Calculated properties

| formula | symmetry | system | method | remark | result |
|---|---|---|---|---|---|
| (110) HfS surface | I4_1md | t_film = 13.1 Å | r²SCAN | - | mean distance to the nearest neighbour 2.561 Å; distance between the film's outermost nuclei 12.29 Å; shortest distance between two atoms 2.472 Å |
| F3HN4Zn8 | C222 | - | HSE06 | - | energy of formation -0.6 eV per atom |
| (11-20) CScSeY surface | R3m | t_film = 7.1 Å | r²SCAN | - | electron affinity 2.6 eV |
| elpasolite-type AlF6NaRb2 | - | lead replacing aluminum (Pb_Al), 1/4 substitution | BLYP | doubtful: it includes the strain energy of another functional's geometry | substitution energy 7.8 eV |
| (010) CaO4W surface | P2/c | t_film = 5.8 Å | r²SCAN | - | surface energy 0.3 J/m² |
| HfN5Sc4 | Immm | boron replacing nitrogen (B_N) (site 3 of 3), 10% B doping | r²SCAN | - | density of states within about 0.4 eV of the Fermi level 0.193 states/eV per atom |
| (001) Al3LaO6 surface | C2/c | t_film = 10.9 Å | r2SCAN+D3(BJ)-ATM | - | calculated smallest direct gap 4.237 eV |
| (100) Au6CaLa5 surface | Immm | t_film = 7.9 Å | MS1 | - | density of states within about 0.2 eV of the Fermi level 0.748 states/eV per atom |
| Zr5C4N | C2/m | Ge substituting for C (site 2 of 2), 1 in 12 | MACE-MPA-0 (machine-learned potential) | - | substitution energy 2.8 eV |
| (010) BiSbSn2Te5 surface | Cm | t_film = 6.2 Å | PET-OMat-S (machine-learned potential) | - | surface energy 0.1 J/m² |
| O4SiZr | I4_1/amd | antimony replacing silicon (Sb_Si), 1/6 substitution | PET-OMat-S (machine-learned potential) | - | substitution energy 7.2 eV |
| Ag11AlAuSn3 | P4/mmm | - | r²SCAN | doubtful | density of states within about 0.4 eV of the Fermi level 0.265 states/eV per atom |
| (10-10) NSbTi2 surface | P6_3/mmc | t_film = 13.9 Å | HSE06 | - | calculated band gap 0.0 eV |
| (11-20) AsB3P2 surface | P3m1 | t_film = 6.5 Å | r²SCAN | - | surface energy 1.8 J/m² |
| BMn2 | I4/mcm | - | optB86b-vdW | - | density of states within about 0.2 eV of the Fermi level 0.838 states/eV per atom |
| AlGaInIr2PdTa3 | Pm | - | PET-OMAD-S (machine-learned potential) | - | bulk modulus 206 GPa |
| HfTaC2 | P4/nmm | (110) surface, 11.3 Å film | PBEsol | - | surface energy 1.8 J/m² |
| In2Al3Ga3Te4S4 | Cm | - | PET-OMAD-S+D3(BJ) (machine-learned potential) | - | volume 25 Å³ per atom |
| zinc-blende TeZn | - | molybdenum replacing zinc (Mo_Zn), 1/16 substitution | PBEsol | - | substitution energy 3.7 eV |
| CsGaHg2Te4 | I222 | - | PET-OMat-S (machine-learned potential) | - | volume 42 Å³ per atom |
| MoPt5 | Cmmm | - | TM | - | calculated band gap 0.0 eV |
| CdCl2SSn | Cmcm | ultrathin sheet, 1-layer | LDA | - | mean electron mass 0.58 electron masses |
| AgAuC2N2S2 | Cc | - | OFR2 | doubtful: it includes the strain energy of another functional's geometry | energy of mixing from AgCNS and AuCNS in the C2/c structure 1.871 meV/atom |
| AlMo5Nb6 | C2/m | titanium replacing niobium (Ti_Nb) (next to 2 Al, 6 Mo and 6 Nb), 1/12 substitution | PET-OMat-S (machine-learned potential) | - | substitution energy -0.2 eV |